Simulation summary

formula	system	theory	remark	result
bare Mo(110) surface	reaction BuCHCH2 → C6H11* + H* (by C-H scission; BuCHCH2 = 1-hexene), cell footprint 1.12 nm²	optB88-vdW//r2SCAN+rVV10	not checked against measurements	final-state energy with products adsorbed, relative to reactants at infinite separation -2.38 eV
amorphous mixed oxide of indium, gallium and zinc in the atomic proportions 4:2:3	Zn atom (bonded to 4 O; 3.25 Å from the defect) at an O vacancy (charge 0; the missing O was bonded to 3 In and 1 Zn; nearest metals In at 1.9 Å, In at 2.2 Å, Zn at 2.3 Å, In at 2.3 Å and Zn at 3.2 Å)	r2SCAN	such values missed their lab check; a learned potential made the glass; it may ionize in a larger cell	⁶⁷Zn quadrupolar coupling constant C_Q 14.2 MHz; EFG asymmetry parameter η 0.18